Calculated properties

With rVV10, we obtain for trigonal In2Ga2SSe3 [P3m1] a shear modulus (Hill average) of 15.22 GPa, a Young's modulus (Hill average) of 39.03 GPa, an elastic constant C11 of 72.60 GPa, an elastic constant C12 of 22.29 GPa and an elastic constant C13 of 13.08 GPa. With r²SCAN, we obtain for zinc at the indium position (ZnIn) in tetragonal Ba2InGa3Ge4 [P-4m2] (1-in-4 replacement) (remark: doubtful) a substitution energy of -0.24 eV. Calculations on trigonal Pd2Ag7 [P-31m] with MS1 (remark: doubtful) yield a density of states within about 0.2 eV of the Fermi level of 0.346 states/eV per atom. With PBEsol, we obtain for a neutral gallium-on-indium antisite (GaIn) in tetragonal MgInGaTe4 [I-4] (relative to the pure elements, supercell of 35 atoms) a defect formation energy of 0.03 eV. With Stillinger-Weber (force field), we obtain for trigonal ordered Cd0.5Zn0.5Te [P3m1] a bulk modulus of 48 GPa. With N12, we obtain for Mg2Co3O8 [C2/m] a calculated band gap of 0.00 eV. Calculations on rhombohedral Nb3Mo3PbGe [R3] with r2SCAN+SOC yield a density of states within about 0.4 eV of the Fermi level of 0.434 states/eV per atom. With PBEsol, we obtain for the (11-20) surface of Sc3C [R-3m] (8.2 Å film) a density of states within about 0.2 eV of the Fermi level of 1.248 states/eV per atom.